Relaxed structures from a DFT study of the aqueous oxidation of the Si-Si bond of SiF3-SiH2PH2 (a cluster model of phosphorus-doped silicon) by peracetic acid; 3 further explicit waters, multistep oxidation

They can include metastable forms and fragments. Learned potentials proposed many of the starting structures.

The reactants' complex (2 C, 3 F, 14 H, 6 O, 1 P and 2 Si atoms, singlet), relaxed in B3LYP-D4 in a continuum of water:
28
pbc="F F F"
F -1.335 -2.489 -1.147
Si -0.451 -2.96 0.106
F -1.371 -2.783 1.41
F -0.431 -4.566 -0.084
Si 1.744 -2.186 0.159
P 2.368 -1.464 -1.896
O -0.545 -0.241 0.351
O -1.798 0.242 -0.132
C -1.658 1.103 -1.163
C -2.997 1.486 -1.713
O -0.582 1.481 -1.581
O 1.924 1.709 -0.313
O 1.683 2.314 2.332
O -0.455 0.725 2.73
H 2.608 -3.334 0.533
H 1.869 -1.119 1.175
H 1.142 -0.813 -2.187
H 2.012 -2.685 -2.533
H -0.225 0.049 3.387
H -3.003 2.567 -1.909
H -3.815 1.211 -1.035
H -3.129 0.96 -2.672
H -0.532 0.119 1.311
H 2.326 2.38 -0.885
H 1.482 3.258 2.427
H 1.792 2.168 1.357
H 0.335 1.33 2.679
H 1.042 1.537 -0.706

The products' complex (2 C, 3 F, 14 H, 6 O, 1 P and 2 Si atoms, singlet), relaxed in B3LYP-D4 in a continuum of water:
28
pbc="F F F"
F -2.638 2.343 -0.527
Si -1.527 1.175 -0.257
F -2.465 0.138 -1.262
F -0.694 2.224 0.769
Si 1.045 2.048 -1.686
P 0.424 4.088 -2.415
O -0.219 1.029 -1.297
O 1.36 -1.91 1.159
C 1.299 -1.359 2.262
C 2.284 -1.638 3.356
O 0.371 -0.489 2.59
O 0.43 -1.581 -1.198
O -1.625 0.062 0.993
O -1.896 -2.534 -1.479
H 1.953 2.213 -0.527
H 1.766 1.364 -2.784
H -0.416 4.374 -1.306
H -0.619 3.602 -3.249
H -0.333 -0.331 1.884
H 1.755 -2.111 4.199
H 2.707 -0.691 3.724
H 3.081 -2.3 2.999
H -0.478 -2.069 -1.329
H 0.727 -1.684 -0.224
H 0.239 -0.61 -1.341
H -2.119 -0.747 0.789
H -2.339 -1.659 -1.506
H -2.073 -2.947 -2.339

An intermediate (2 C, 3 F, 14 H, 6 O, 1 P and 2 Si atoms, singlet), relaxed in B3LYP-D4 in a continuum of water:
28
pbc="F F F"
F 1.551 2.118 0.887
Si 1.039 1.998 -0.666
F 2.339 1.843 -1.649
F 1.034 3.685 -0.838
Si -1.224 1.961 -1.343
P -2.455 2.342 0.534
O 0.868 0.205 -0.5
O 2.085 -0.456 -0.052
C 1.975 -1.015 1.162
C 3.268 -1.656 1.57
O 0.964 -0.995 1.839
O -0.264 -1.872 -1.846
O -1.74 -0.786 1.606
O -2.323 -2.102 -0.418
H -1.707 0.666 -1.883
H -1.453 3.005 -2.377
H -1.924 3.624 0.83
H -3.635 2.81 -0.101
H -1.487 -2.043 -1.049
H 4.011 -1.641 0.764
H 3.656 -1.108 2.443
H 3.061 -2.691 1.881
H -2.447 -3.033 -0.163
H 0.166 -1.068 -1.46
H -2.031 0.142 1.492
H -0.753 -0.755 1.634
H -2.095 -1.538 0.464
H -0.478 -1.638 -2.762

A reactant or product on its own (3 F, 4 H, 1 O, 1 P and 2 Si atoms, singlet), relaxed in B3LYP-D4 in a continuum of water:
11
pbc="F F F"
F 0.935 -0.066 2.216
Si 1.516 0.534 0.868
F 2.29 1.862 1.251
F 2.603 -0.496 0.345
O 0.396 0.824 -0.202
Si -0.941 0.408 -1.119
P -1.879 -1.52 -0.436
H -0.475 0.276 -2.516
H -1.905 1.52 -0.986
H -0.635 -2.206 -0.354
H -1.906 -1.136 0.933
